When a 2D slab of Zr3Se4S2 is calculated with GFN1-xTB (tight binding) (remark: doubtful: the cell and its end members may not have kept one structure), the alloy formation energy referenced to the corresponding ZrSe2 and ZrS2 sheets is -17.74 meV/atom.

When a 2D slab of Zr3SeS5 is calculated with PBE (remark: doubtful: it includes the strain energy of another functional's geometry), the alloy formation energy referenced to the corresponding ZrSe2 and ZrS2 sheets is -0.806 meV/atom.